- cyclo[C(CH(CH2)(CH3))CHCHC(CH3)CHCH]_ad + O_ad → cyclo[C(C(CH2)(CH3))CHCHC(CH3)CHCH]_ad + OH_ad on the (10-15) surface of Ru: rev-vdW-DF2 (remark: a lower path, on which other bonds change too, may exist) breaking C-H bond distance at the TS 1.42 Å, H–O distance in the transition state, forming bond 1.36 Å, imaginary frequency of the transition state (magnitude, rigid slab) 1468 1/cm, net Bader charge of the adsorbate at the transition state -1.31 e, ZPE correction to the forward barrier -0.22 eV
- reaction Ir(CH2CHCHCH2)(Cp)* → Ir(cyclo[CCHCHCHCH])(CH2CHCHCH2)* + H* on Ir(211): rev-vdW-DF2 breaking C-H bond distance at the TS 1.53 Å, imaginary frequency of the transition state (magnitude, rigid slab) 870 1/cm, net Bader charge of the adsorbate at the transition state -0.25 e, ZPE correction to the forward barrier -0.15 eV